r2SCAN+U run on Ni₃LiNa₂O₆ in P1̄, No. 2 finished: maximum on-site magnetic moment = 1.00 μB, magnetisation μ0M = 0.00 T, min(E_non-FM) − EFM = -4 meV per magnetic atom
r2SCAN+rVV10 run on MoK₂F₅ in C2/c, No. 15 finished: maximum on-site magnetic moment = 1.68 μB, magnetisation μ0M = 0.00 T, min(E_non-FM) − EFM = -5 meV per magnetic atom
B3LYP run on W₈TiBa₇O₃₂ in P1, No. 1 (remark: the magnetic order is undecided) finished: maximum on-site magnetic moment = 1.40 μB, magnetisation μ0M = 0.03 T
r2SCAN run on orthorhombic SnTi₃ finished: maximum on-site magnetic moment = 0.91 μB, magnetisation μ0M = 0.00 T, magnitude of the spin polarisation P at the Fermi energy = 0.00 %, min(E_non-FM) − EFM = -33 meV per magnetic atom
r2SCAN+rVV10 run on Fe₈Ba₆S₁₅ in I4/m, No. 87 finished: maximum on-site magnetic moment = 3.29 μB, magnetisation μ0M = 0.00 T, min(E_non-FM) − EFM = -123 meV per magnetic atom
r2SCAN run on Sn₂Sc₄N in I4/mmm, No. 139 (remark: the magnetic order is undecided) finished: maximum on-site magnetic moment = 0.09 μB, magnetisation μ0M = 0.05 T, magnitude of the spin polarisation P at the Fermi energy = 40 %, min(E_non-FM) − EFM = 0.0 meV per magnetic atom
r2SCAN+rVV10 run on FeIn24As7Te24 in Cm finished: maximum on-site magnetic moment = 2.50 μB, magnetisation μ0M = 0.01 T
r2SCAN+U run on VCr₈Cu₇O₃₂ in P1̄, No. 2 (remark: the magnetic order is undecided) finished: maximum on-site magnetic moment = 1.28 μB, magnetisation μ0M = 0.08 T, magnitude of the spin polarisation P at the Fermi energy = 100 %, min(E_non-FM) − EFM = -12 meV per magnetic atom
r2SCAN run on FeCu₇Lu₂₄O₄₈ in P1̄, No. 2 (remark: the magnetic order is undecided) finished: maximum on-site magnetic moment = 2.48 μB, magnetisation μ0M = 0.04 T, min(E_non-FM) − EFM = 0.0 meV per magnetic atom
r2SCAN+rVV10 run on CsOs2O6 in Fd-3m finished: maximum on-site magnetic moment = 0.64 μB, magnetisation μ0M = 0.00 T, magnitude of the spin polarisation P at the Fermi energy = 0.00 %, min(E_non-FM) − EFM = -52 meV per magnetic atom
r2SCAN run on InBa₂O₄ in I4/mmm, No. 139 finished: maximum on-site magnetic moment = 0.28 μB, magnetisation μ0M = 0.10 T, magnitude of the spin polarisation P at the Fermi energy = 100 %, min(E_non-FM) − EFM = 5 meV per magnetic atom
r2SCAN run on CoTmSi in Pnma, No. 62 (remark: 4f moments left out) finished: maximum on-site magnetic moment = 0.91 μB, magnetisation μ0M = 0.00 T, magnitude of the spin polarisation P at the Fermi energy = 0.00 %, min(E_non-FM) − EFM = -23 meV per magnetic atom
r2SCAN run on Mn13Fe2 in P-1 finished: maximum on-site magnetic moment = 3.71 μB, magnetisation μ0M = 0.00 T, magnitude of the spin polarisation P at the Fermi energy = 0.00 %
r2SCAN+rVV10 run on VSn₁₁Pb₄Te₁₆ in Cm, No. 8 (remark: the magnetic order is undecided) finished: maximum on-site magnetic moment = 2.71 μB, magnetisation μ0M = 0.03 T, magnitude of the spin polarisation P at the Fermi energy = 48 %, min(E_non-FM) − EFM = 0.0 meV per magnetic atom
r2SCAN run on CrSnO2 in R-3m (remark: the magnetic order is undecided) finished: maximum on-site magnetic moment = 2.48 μB, magnetisation μ0M = 0.65 T, magnitude of the spin polarisation P at the Fermi energy = 3 %, min(E_non-FM) − EFM = 0.0 meV per magnetic atom
HSE06 run on Ge₂VO₆ in C2/c, No. 15 (remark: the magnetic order is undecided) finished: maximum on-site magnetic moment = 0.77 μB, magnetisation μ0M = 0.10 T, min(E_non-FM) − EFM = 0.0 meV per magnetic atom
r2SCAN run on Fe₄Sc₃Ge₄ in Immm, No. 71 finished: maximum on-site magnetic moment = 2.55 μB, magnetisation μ0M = 0.00 T, magnitude of the spin polarisation P at the Fermi energy = 0.00 %, min(E_non-FM) − EFM = -50 meV per magnetic atom
r2SCAN run on RhU₂Si₃ in P6/mmm, No. 191 finished: maximum on-site magnetic moment = 2.33 μB, magnetisation μ0M = 0.00 T, magnitude of the spin polarisation P at the Fermi energy = 0.00 %, min(E_non-FM) − EFM = -64 meV per magnetic atom
HSE06 run on SrZnFeP₂O₈ in P1̄, No. 2 (remark: the magnetic order is undecided) finished: maximum on-site magnetic moment = 3.43 μB, magnetisation μ0M = 0.00 T, min(E_non-FM) − EFM = -1 meV per magnetic atom
HSE06 run on Ti₇BiLa₂₄O₄₈ in Cm, No. 8 (remark: the magnetic order is undecided) finished: maximum on-site magnetic moment = 0.29 μB, magnetisation μ0M = 0.01 T
r2SCAN run on NiCa₁₆Si₇O₃₂ in P1, No. 1 (remark: the magnetic order is undecided) finished: maximum on-site magnetic moment = 1.95 μB, magnetisation μ0M = 0.07 T, min(E_non-FM) − EFM = 0.0 meV per magnetic atom
r2SCAN+U run on ZrMnLu₂O₆ in P2₁/c, No. 14 finished: maximum on-site magnetic moment = 4.14 μB, magnetisation μ0M = 0.00 T, min(E_non-FM) − EFM = -2 meV per magnetic atom
r2SCAN+rVV10 run on La4CuO7 in C2/m finished: maximum on-site magnetic moment = 0.44 μB, magnetisation μ0M = 0.00 T, min(E_non-FM) − EFM = -63 meV per magnetic atom
r2SCAN+U run on Sr15Ni16VO48 in P1 (remark: the magnetic order is undecided) finished: maximum on-site magnetic moment = 0.91 μB, magnetisation μ0M = 0.04 T, min(E_non-FM) − EFM = 0.0 meV per magnetic atom
r2SCAN+rVV10 run on VMg₄O₅ in I4/m, No. 87 finished: maximum on-site magnetic moment = 2.16 μB, magnetisation μ0M = 0.00 T, min(E_non-FM) − EFM = -56 meV per magnetic atom
r2SCAN run on Pt₄Fe in I4/m, No. 87 finished: maximum on-site magnetic moment = 3.46 μB, magnetisation μ0M = 0.75 T, magnitude of the spin polarisation P at the Fermi energy = 58 %, min(E_non-FM) − EFM = 73 meV per magnetic atom
r2SCAN run on MnPd5 in P-62m finished: maximum on-site magnetic moment = 4.23 μB, magnetisation μ0M = 0.73 T, magnitude of the spin polarisation P at the Fermi energy = 49 %, min(E_non-FM) − EFM = 6 meV per magnetic atom
r2SCAN run on Al₈Fe₄Tb in I4/mmm, No. 139 (remark: 4f moments left out) finished: maximum on-site magnetic moment = 2.01 μB, magnetisation μ0M = 0.43 T, magnitude of the spin polarisation P at the Fermi energy = 45 %, min(E_non-FM) − EFM = 8 meV per magnetic atom
r2SCAN run on AuNiRb₂O₄ in Amm2, No. 38 finished: maximum on-site magnetic moment = 0.71 μB, magnetisation μ0M = 0.00 T, min(E_non-FM) − EFM = -5 meV per magnetic atom
r2SCAN+U run on Mo₈Y₇SrF₄₈ in P1̄, No. 2 (remark: the magnetic order is undecided) finished: maximum on-site magnetic moment = 1.75 μB, magnetisation μ0M = 0.11 T, magnitude of the spin polarisation P at the Fermi energy = 100 %, min(E_non-FM) − EFM = -1 meV per magnetic atom
r2SCAN+rVV10 run on In₆Nb₂Cs₁₃As₁₀ in P1̄, No. 2 (remark: the magnetic order is undecided) finished: maximum on-site magnetic moment = 0.09 μB, magnetisation μ0M = 0.01 T
r2SCAN run on TcW₁₂Al₇O₄₈ in P1, No. 1 (remark: the magnetic order is undecided) finished: maximum on-site magnetic moment = 1.13 μB, magnetisation μ0M = 0.02 T, min(E_non-FM) − EFM = 0.0 meV per magnetic atom